Computed values

When the neutral point defect Vac_Sc in cubic ScVF6 (Fm-3m) (32-atom simulation cell) is calculated with HSE06, the M_tot per cell is 5 μ_B and the largest local spin magnetic moment μ_spin is 1.870 μ_B.
We ran r2SCAN on the point defect B_Si (site 1 of 2) in keatite (SiO2) (1 out of 12) and found that its M_tot per cell is 1 μ_B and its largest local spin magnetic moment μ_spin is 0.360 μ_B.
When the point defect Co_Al in orthorhombic Y3AlO6 (Cmc21) (1 out of 4) is calculated with r²SCAN+rVV10, the M_tot per cell is 4 μ_B and the largest local spin magnetic moment μ_spin is 2.716 μ_B.
We ran PBEsol on the point defect Fe_W in 2H-WSe2 (P63/mmc) (1 out of 8) and found that its M_tot per cell is 2 μ_B and its largest local spin magnetic moment μ_spin is 2.122 μ_B.
We ran r²SCAN+D3(BJ) on the point defect Ba_Rb in trigonal Rb2RhF6 (P-3m1) (1 out of 6) and found that its M_tot per cell is 2 μ_B and its largest local spin magnetic moment μ_spin is 0.429 μ_B.
When the point defect Sb_Pb in orthorhombic PbCd3SSe3 (Pmm2) (1 out of 4) is calculated with r2SCAN, the M_tot per cell is 1 μ_B and the largest local spin magnetic moment μ_spin is 0.316 μ_B.
When a vanadium-on-W substitution (next to 6 Se) in trigonal ordered W0.75Mo0.25Se0.75Te1.25 (P3m1) (1 out of 9) is calculated with rVV10 (remark: doubtful), the M_tot per cell is 0.250 μ_B and the largest local spin magnetic moment μ_spin is 0.161 μ_B.
We ran PBEsol on the point defect La_Nb in monoclinic KNbO3 (Pm) (1 out of 6) and found that its M_tot per cell is 2 μ_B and its largest local spin magnetic moment μ_spin is 0.286 μ_B.
When the neutral point defect V_Zn (site 1 of 2) in monoclinic Rb2Zn3O4 (C2/c) (36-atom simulation cell) is calculated with PBEsol (remark: doubtful: the moment doesn't fit the electron count, so bands are partly filled on this k-mesh), the M_tot per cell is 1.673 μ_B and the largest local spin magnetic moment μ_spin is 0.168 μ_B.
When Ge substituting for As in BaTiAs2O8 (C2/m) (1 in 8) is calculated with PBEsol, the M_tot per cell is 0.988 μ_B and the largest local spin magnetic moment μ_spin is 0.308 μ_B.
When Mg substituting for Bi in LuBi2O4At (P4/mmm) (1 in 8) is calculated with HSE06 (remark: doubtful), the M_tot per cell is 0.000 μ_B and the largest local spin magnetic moment μ_spin is 0.000 μ_B.
When the neutral point defect Sr_i in rhombohedral RaSrBr4 (R-3m) (24-atom simulation cell) is calculated with r2SCAN (remark: doubtful: the moment doesn't fit the electron count, so bands are partly filled on this k-mesh), the M_tot per cell is 1.749 μ_B and the largest local spin magnetic moment μ_spin is 0.258 μ_B.
We ran r²SCAN+rVV10 on Pb substituting for Ag (site 2 of 2) in Ag3NbSe2Te2 (Cmm2) (1 in 12) and found that its M_tot per cell is 1 μ_B and its largest local spin magnetic moment μ_spin is 0.260 μ_B.
We ran r2SCAN on the neutral point defect V_I in a sheet of AcTlI (24-atom simulation cell) and found that its M_tot per cell is 1 μ_B and its largest local spin magnetic moment μ_spin is 0.062 μ_B.
When the point defect P_O (site 6 of 8) in monoclinic Ga3AlSiO8 (Cm) (1 out of 16) is calculated with TM, the M_tot per cell is 1 μ_B and the largest local spin magnetic moment μ_spin is 0.330 μ_B.
We ran r2SCAN on the point defect Br_S (next to 2 Ba, 3 K and 1 Th) in monoclinic K2BaThS4 (P2/m) (1 out of 16) (remark: doubtful: the moment doesn't fit the electron count, so bands are partly filled on this k-mesh) and found that its M_tot per cell is 0.667 μ_B and its largest local spin magnetic moment μ_spin is 0.057 μ_B.
When the point defect Ru_In in hexagonal YInO3 (P63cm) (1 out of 6) is calculated with r2SCAN, the M_tot per cell is 3 μ_B.
When the point defect F_O (3-fold site) in rhombohedral ordered In0.5Ga0.5MnO3 (R3) (1 out of 24) is calculated with PBEsol, the M_tot per cell is 33 μ_B and the largest local spin magnetic moment μ_spin is 3.928 μ_B.
When Pt substituting for Al in AgAlO2 (P63/mmc) (1 in 8) is calculated with r²SCAN+rVV10 (remark: doubtful), the M_tot per cell is 0.188 μ_B and the largest local spin magnetic moment μ_spin is 0.087 μ_B.
When the neutral point defect V_Zn (site 4 of 5) in monoclinic ordered Cd0.5Zn0.5S0.8Se0.2 (Cm) (40-atom simulation cell) is calculated with r²SCAN+D3(BJ) (remark: doubtful: the moment doesn't fit the electron count, so bands are partly filled on this k-mesh), the M_tot per cell is 1.218 μ_B and the largest local spin magnetic moment μ_spin is 0.226 μ_B.
We ran optPBE-vdW on the neutral point defect V_K (next to 6 Bi and 8 K) in rhombohedral K5AuBi2 (R-3m) (32-atom simulation cell) (remark: doubtful) and found that its M_tot per cell is 0.972 μ_B.
When the point defect Sc_Ca in orthorhombic CaVO3 (Pnma) (1 out of 8) is calculated with PBEsol (remark: doubtful: the cells may be in different spin or electronic states, so their differences needn't come from the stated change), the M_tot per cell is 0.238 μ_B.
When the point defect Sc_Nb in cubic NbCo2 (Fd-3m) (1 out of 8) is calculated with PBEsol (remark: doubtful), the M_tot per cell is 3.252 μ_B and the largest local spin magnetic moment μ_spin is 0.221 μ_B.
We ran mBJ on the point defect N_O in monoclinic HfGeO4 (C2/c) (1 out of 16) and found that its M_tot per cell is 1 μ_B and its largest local spin magnetic moment μ_spin is 0.605 μ_B.
We ran r2SCAN on the neutral point defect V_Cl in a sheet of CaPb2O2Cl2 (35-atom simulation cell) and found that its M_tot per cell is 1 μ_B and its largest local spin magnetic moment μ_spin is 0.090 μ_B.
When the point defect O_F (site 2 of 4) in tetragonal BaBr2F8 (I-4) (1 out of 32) is calculated with r2SCAN, the M_tot per cell is 1 μ_B and the largest local spin magnetic moment μ_spin is 0.472 μ_B.
When the point defect Sn_V in rhombohedral LiVSe2 (R3m) (1 out of 7) is calculated with r2SCAN, the M_tot per cell is 11 μ_B and the largest local spin magnetic moment μ_spin is 2.007 μ_B.
When a neutral N-on-Ga antisite (site 1 of 3) in Ga3SiCN3 (Pm) (32-atom cell) is calculated with LAK, the M_tot per cell is 2 μ_B and the largest local spin magnetic moment μ_spin is 0.852 μ_B.
We ran rVV10 on Se substituting for Br in NbBr2I2 (Immm) (1 in 12) and found that its M_tot per cell is 1 μ_B and its largest local spin magnetic moment μ_spin is 0.458 μ_B.
We ran HISS on the point defect Mn_Cr in trigonal Hf2CrN3 (P-3m1) (1 out of 8) and found that its M_tot per cell is 20.36 μ_B and its largest local spin magnetic moment μ_spin is 4.273 μ_B.
When the neutral point defect V_Cd (site 2 of 5) in rhombohedral Cd5Zn2S6Se (R3m) (42-atom simulation cell) is calculated with r²SCAN+rVV10 (remark: doubtful: the moment doesn't fit the electron count, so bands are partly filled on this k-mesh), the M_tot per cell is 1.244 μ_B and the largest local spin magnetic moment μ_spin is 0.238 μ_B.
We ran PBEsol on the neutral point defect V_C in škáchaite (CaCoC2O6) (40-atom simulation cell) (remark: doubtful: the moment doesn't fit the electron count, so bands are partly filled on this k-mesh) and found that its M_tot per cell is 14.29 μ_B and its largest local spin magnetic moment μ_spin is 2.642 μ_B.